Simulation summary

| Crystal | Case | Method | Remark | ⁶⁷Zn NMR quadrupolar coupling parameter C_Q [MHz] |
|---|---|---|---|---|
| amorphous gallium zinc oxide with an atomic Ga:Zn ratio of 1:5 | Zn atom (bonded to 4 O at 1.94 to 2.03 Å) (the lower in coupling of 2 such), quenched, defect-free, sample ID 5 | r²SCAN with semicore states | such values missed their lab check; a learned potential made the glass | 18.6 |